r2SCAN predicts that a V_S^× center (site 1 of 2) in a sheet of HfTiSnS6 (supercell size: 36 atoms) has an E_vac − E_CBM of 5.58 eV.

PBEsol gives a (0001) slab of SiGe (P-6m2) (slab thickness 6.4 Å, H-passivated) an E_vac − E_CBM of 3.61 eV.

PBEsol+D3(BJ) gives a (110) slab of SrCaGe (F-43m) (film 10.4 angstroms in thickness) an E_vac − E_CBM of 1.99 eV.

rev-vdW-DF2 predicts that a (11-20) slab of YSiO (R-3m) (film 7.5 angstroms in thickness) has an E_vac − E_CBM of 3.73 eV.